Computed values

r2SCAN meta-GGA predicts that Ga1 S8 W4 (F-43m, No. 216) has a net spin moment (with spin-orbit coupling) of 0.23 μB per formula unit. r2SCAN+rVV10 predicts that C1 La5 Te4 (I4, No. 79) has a colour CIELAB (L*) of 56, a colour CIELAB (a*) of 0.00, a colour CIELAB (b*) of -3 and a colour CIELAB (C*) of 3. r2SCAN+rVV10 gives C18H24CuN2O16S2 (P-1, No. 2) a mean Bader basin volume (N) of 14.3 Å³, a mean Bader basin volume (H) of 3.9 Å³, a mean Bader basin volume (Cu) of 9.5 Å³, a mean Bader basin volume (C) of 9.0 Å³, a mean Bader basin volume (O) of 16.6 Å³ and a mean Bader basin volume (S) of 5.5 Å³. r2SCAN meta-GGA predicts that Ag6 Al1 Sn1 (P4/mmm, No. 123) (remark: metallic, and in good metals electrons carry most of the heat) has a bulk over shear modulus of 3.83, a longitudinal sound speed of 3.75 km/s, a transverse sound speed of 1.65 km/s, a mean sound speed of 1.86 km/s, a Debye temperature of 213 K and a minimum lattice thermal conductivity of 0.58 W/(m K). r2SCAN meta-GGA gives Au6InGa2 (C2/c) a states at Fermi level with spin-orbit coupling of 0.27 per eV per atom. r2SCAN meta-GGA gives Cu1 Mn1 Ni1 Se4 (Imma, No. 74) a site moments (Cu) of -0.11 μB, a site moments (Ni) of 0.82 μB and a site moments (Mn) of 3.53 μB. r2SCAN + SOC predicts that P1 Sb1 Sn1 Zn1 (Cc, No. 9) has a valence split off energy of 0.37 eV, a valence spin splitting of 41 meV, a valence spin splitting coefficient α of 1.1 eV Å, a conduction spin splitting of 19 meV and a conduction spin splitting coefficient α of 1.2 eV Å. r2SCAN meta-GGA predicts that Nb14 S5 (Pnma, No. 62) (remark: metallic, and in good metals electrons carry most of the heat) has a bulk over shear modulus of 2.22, a longitudinal sound speed of 6.36 km/s, a transverse sound speed of 3.37 km/s, a mean sound speed of 3.77 km/s, a Debye temperature of 441 K and a minimum lattice thermal conductivity of 1.1 W/(m K). r2SCAN shifted to the HSE06 gap + SOC predicts that Ag1 Bi1 F2 S1 (Cmcm, No. 63) has an onset of direct absorption at 1 per μm of 3.40 eV, a computed onset above band gap of 0.52 eV, an onset of direct absorption at 10 per μm of 3.61 eV, a direct absorption at 589 nm of 0.00 per μm and an efficiency of an ideal solar cell 0.5 μm thick by direct absorption of 1.4 %. r2SCAN meta-GGA predicts that Mo4 Nb3 W2 (P-3m1, No. 164) has a resistivity times mean free path along worst axis of 10.0 ×10⁻¹⁶ Ω m². r2SCAN+U shifted to the HSE06 gap predicts that cobalt manganite (P4_1, No. 76) has a computed onset above band gap of 0.13 eV, an onset of direct absorption at 10 per μm of 2.12 eV, a direct absorption at 589 nm of 9.0 per μm and an efficiency of an ideal solar cell 0.5 μm thick by direct absorption of 23.0 %. r2SCAN+rVV10 gives RbLi2(NH2)3 (Cmcm) an electrons per atom (filled shells, Rb 4p) of 6.0, a band centre from the valence band top (filled shells, Rb 4p) of -10.95 eV, an electrons per atom (filled shells, N 2p) of 4.5, a band centre from the valence band top (filled shells, N 2p) of -3.01 eV, an electrons per atom (filled shells, H 1s) of 0.4 and a band centre from the valence band top (filled shells, H 1s) of -6.16 eV. r2SCAN meta-GGA gives AuAs2 (C2/c) a unscreened plasma energy of free electrons of 4.54 eV, a least unscreened plasma energy over polarisations of 2.39 eV, a lowest plasmon of 16.50 eV, a sunlight absorbed by an opaque piece of 51 %, a daylight through a 10 nm film of 26 % and a width of hyperbolic range of 0.29 eV. r2SCAN meta-GGA predicts that PrTl (Pm-3m) (remark: 4f levels left out) has a computed band gap with spin-orbit coupling of 0.00 eV. r2SCAN meta-GGA gives Al2 Ba1 Pd1 (Cmcm, No. 63) a plasma frequency of 3.82 eV, a rms Fermi velocity of 5.25 ×10⁵ m/s, a resistivity times mean free path of 18.7 ×10⁻¹⁶ Ω m², a lowest plasma frequency of 2.85 eV, a highest plasma frequency of 4.24 eV and a resistivity times mean free path along best axis of 16.3 ×10⁻¹⁶ Ω m². r2SCAN+rVV10 shifted to the HSE06 gap gives C10H16N10S2Zn (C2/c, No. 15) a refractive index at long wavelengths of 1.68, an electronic permittivity of 2.83, a refractive index at 589 nm of 1.71, a birefringence at long wavelengths of 0.280, a birefringence at 589 nm of 0.310 and a Abbe number of 33.